- H_fcc/Ru(0001) at θ_H = 1, C atom (in C4H10AlO; bonded to H, O and 2 C) of reacted AlMe2(OiPr) (split into C4H10AlO (on Ru) and CH4 (with H from the slab, with no bond to the surface)), at a coverage of 0.99/nm²: RPBE ΔSCF on r2SCAN+rVV10 geometries (remark: its lab check passed, but had no case like this; other products may be lower) C 1s BE (vs. EF, one-point calibration to experiment) 285.94 eV
- fragmentation of an isolated La(SiH₃)Cl₂ molecule into LaCl₂⁻ and SiH₃ upon electron attachment: CCSD(T)//ωB97X-D3(BJ) (remark: not checked against measurements) thermodynamic energy threshold E_thr at 0 K 0.91 eV
- Cu(111) (clean surface), C atom (in CH3; bonded to 3 H, and to 3 Cu of the surface; one of 2 alike) of reacted InMe3 (split into CH3In (on Cu) and 2 × CH3 (on Cu)), at a coverage of 1.14/nm²: PBEsol ΔSCF on r2SCAN+rVV10 geometries (remark: its lab check passed, but had no case like this; other products may be lower) C 1s BE (vs. EF, one-point calibration to experiment) 283.85 eV
- wurtzite ZnO with La on 8.33% of the cation sites and compensating vacancies on 4.17% of the cation sites, stress-free, one quasi-random Zn42La4O48 cell: r2SCAN+rVV10 mean Born effective charge of Zn, ⊥ c 2.06 e, average cc component of the Born effective charge tensor of Zn 2.13 e, mean Born effective charge of La, ⊥ c 4.03 e, average cc component of the Born effective charge tensor of La 4.16 e, mean Born effective charge of O, ⊥ c -2.14 e, average cc component of the Born effective charge tensor of O -2.21 e
- AlLi [Fd3̄m, no. 227], Al interstitial: LAK + defect scattering theory (remark: not checked against measurements; may not be converged with the cell's size; a host atom left its site as it relaxed; another form has nearly the same energy) residual resistivity per atomic percent in the dilute limit 54.1 μΩ cm per at.%
- [Sn(H₃SiO₄)(H₂O)₄]+ in aqueous media, roughly square pyramidal, singlet, ligand bound by 1 O, protonated at O ×3; ligand, in any protonation state: silicate: ωB97M-V/SMD//B3LYP-D4 with no outer waters IAO charge on Sn 1.18 e, H₃SiO₄ ligand group charge from intrinsic atomic orbital analysis -0.64 e, average net charge per water ligand from IAO population analysis 0.12 e, most positive IAO partial charge among the hydrogen atoms 0.432 e
- monoclinic HfO2 [P21/c], interstitial Mo, charge +1, spin 1/2, about C1 symmetry, nucleus: O with 4 Hf at 2.14 to 2.36 Å, 2.82 Å from the atom with the most spin: r2SCAN on HSE06 geometries electric quadrupole interaction constant eQV_zz/h of O-17 0.65 MHz, Voronoi atomic spin population ρ 0.049 electrons
- gas-phase dissociation SiCl2(NCMe)⁻ (in loosely held pieces) → SiCl2⁻ + MeCN, NCMe: acetonitrile: ωB97M-V//ωB97X-D3(BJ) (remark: not checked against measurements) energy of dissociation at 0 K 0.51 eV
- anatase TiO₂ [I4₁/amd, no. 141], Ti-site Cu, charge -2, spin 1/2, about C2v symmetry, nucleus: Ti with 6 O at 1.85 to 2.01 Å, 3.72 Å from the atom with the most spin, mean of 2 alike: r2SCAN on HSE06 geometries Voronoi atomic spin population ρ 0.011 electrons
- zinc-blende Al₀.₆₇Sc₀.₃₃N doped with 12.5% Be on the cation sublattice and compensated by 4.17% vacancies on the N sublattice, zero external stress, random alloy modelled by one Al₂₆Sc₁₆Be₆N₄₆ SQS: DFT (LDA) (remark: not checked against measurements) unit-cell parameter a 4.466 angstrom
- CF₂Cl⁻ + Br dissociation channel of electron attachment to an isolated CF₂ClBr molecule: ωB97M-V//ωB97X-D3(BJ) (remark: not checked against measurements) thermodynamic energy threshold E_thr at 0 K 0.66 eV
- the intermediate in the aqueous cleavage of the B-O bond of B(OH)2-OSi(OH)3 (a cluster model of borosilicate glass) by H3PO4, 3 further explicit waters, etchant at 1 mol/L, associative path; at this point: adduct: B3LYP-D4/C-PCM distance between the central B and the leaving O 1.450 angstrom